Simulation summary

Ti4ZnCoN2 in Amm2, (010) in-plane biaxial strain of -1.2% by GGA-PBEsol => density of states within about 0.2 eV of the Fermi level 0.586 states/eV per atom, energy relative to the unstrained cell 4.674 meV/atom, mean in-plane stress, positive in tension -5.375 GPa
zinc diphosphide (ZnP2) in P6_3/mmc, at the lattice parameters of HgP2 by HSE (remark: doubtful: it relaxed to a cell whose proportions differ from the given one's by over 8%) => density of states within about 0.2 eV of the Fermi level 0.076 states/eV per atom
BeAg2GeTe4 in I-42m, on the lattice of BeAg2SnTe4 by r²SCAN => density of states within about 0.2 eV of the Fermi level 0.188 states/eV per atom
VNb2 in I4/mmm, at the lattice parameters of VMo2 by DFT-LDA => density of states within about 0.2 eV of the Fermi level 1.373 states/eV per atom, mean Fermi velocity 4.391 10⁵ m/s
W2SnP in P4mm by GGA-PBEsol => density of states within about 0.2 eV of the Fermi level 0.514 states/eV per atom, mean Fermi velocity 4.177 10⁵ m/s, shear modulus (Hill average) 117.3 GPa, Young's modulus (Hill average) 288.1 GPa, elastic constant C11 313.5 GPa, elastic constant C12 130.8 GPa
PdAg3 in P6_3/mmc by GGA-PBEsol => density of states within about 0.2 eV of the Fermi level 0.279 states/eV per atom
PtGaGe in F-43m by HSE => density of states within about 0.2 eV of the Fermi level 0.267 states/eV per atom, mean Fermi velocity 11.59 10⁵ m/s
Rh2CdHg3 in Cmmm, under uniaxial strain of +1.5% in the [010] direction by vdW-DF-cx => density of states within about 0.2 eV of the Fermi level 0.390 states/eV per atom
Ti2NbCu6 in P6/mmm by optB88-vdW => density of states within about 0.2 eV of the Fermi level 0.581 states/eV per atom
Ag2PtCu2Al3 in Cmm2, on the lattice of Ir2PtCu2Al3 by r²SCAN => density of states within about 0.2 eV of the Fermi level 0.261 states/eV per atom
Ga3In2N4Sb in Imm2 by GGA-PBEsol => density of states within about 0.2 eV of the Fermi level 0.134 states/eV per atom
Zr2HfN3 in Immm by LDA (VWN) => density of states within about 0.2 eV of the Fermi level 0.326 states/eV per atom
BaSrPdGa in R3m by vdW-DF2 => density of states within about 0.2 eV of the Fermi level 1.049 states/eV per atom, mean Fermi velocity 3.041 10⁵ m/s
niobium monoxide (NbO) in Pm-3m, under uniaxial strain of -1% in the [111] direction by HSE => density of states within about 0.2 eV of the Fermi level 0.234 states/eV per atom, energy relative to the unstrained cell 1.417 meV/atom, uniaxial stress, positive in tension -3.631 GPa
BaAu2 in P6/mmm, at the lattice parameters of BaCu2 by HSE => density of states within about 0.2 eV of the Fermi level 0.363 states/eV per atom, mean Fermi velocity 6.558 10⁵ m/s
MoAu2 in C2/c by AM05 => density of states within about 0.2 eV of the Fermi level 0.961 states/eV per atom
TiV2Mo in Fm-3m by rSCAN => density of states within about 0.2 eV of the Fermi level 1.696 states/eV per atom, mean Fermi velocity 3.653 10⁵ m/s
magnesium germanide (Mg2Ge) in P-62m by rSCAN => density of states within about 0.2 eV of the Fermi level 0.190 states/eV per atom
CaRhPtO6 in P312 by optB88-vdW => density of states within about 0.2 eV of the Fermi level 0.457 states/eV per atom, spin polarisation near the Fermi level -25.73 %, largest spin moment on one atom 0.980 μB
SrAg2GaGe in I4mm by AM05 => density of states within about 0.2 eV of the Fermi level 0.395 states/eV per atom
Zr3AgZn2 in P4/mmm by OFR2 => density of states within about 0.2 eV of the Fermi level 0.757 states/eV per atom
C15 LaMg2 in Fd-3m by PBEsol+SOC => density of states within about 0.2 eV of the Fermi level 1.010 states/eV per atom
WRh2Al3 in P4/mmm by optPBE-vdW => density of states within about 0.2 eV of the Fermi level 0.651 states/eV per atom
InSbNAs in R3m, at the lattice parameters of InGaNAs by GGA-PBEsol => density of states within about 0.2 eV of the Fermi level 0.349 states/eV per atom
ditungsten boride (W2B) in I4/mcm, (110) in-plane biaxial strain of +0.75% by WC => density of states within about 0.2 eV of the Fermi level 0.579 states/eV per atom
Ca4Pt2FeNiN2 in I4/mmm, (001) in-plane biaxial strain of +0.8% by EV93 => density of states within about 0.2 eV of the Fermi level 0.329 states/eV per atom, spin polarisation near the Fermi level 18.00 %, largest spin moment on one atom 2.156 μB
TiTa2Ru in F-43m, at 9 GPa by MS2 => density of states within about 0.2 eV of the Fermi level 0.970 states/eV per atom, mean Fermi velocity 4.659 10⁵ m/s
YAg2Al in P6_3/mmc by HSEsol+SOC => density of states within about 0.2 eV of the Fermi level 0.459 states/eV per atom
BaAg2Si2 in I4/mmm, +2% biaxial strain in (110), no Poisson relaxation by GGA-PBEsol => density of states within about 0.2 eV of the Fermi level 0.365 states/eV per atom, energy relative to the unstrained cell 9.074 meV/atom, mean in-plane stress, positive in tension 3.305 GPa
Ti2Ga in I4/mmm by HSE => density of states within about 0.2 eV of the Fermi level 0.412 states/eV per atom, mean Fermi velocity 4.784 10⁵ m/s
Nb2V3Fe in R-3m, (0001) in-plane biaxial strain of +1.5% by GGA-PBEsol => density of states within about 0.2 eV of the Fermi level 0.913 states/eV per atom, energy relative to the unstrained cell 4.919 meV/atom, mean in-plane stress, positive in tension 3.743 GPa
AgCuBr6 in P312 by PBEsol+SOC => density of states within about 0.2 eV of the Fermi level 1.297 states/eV per atom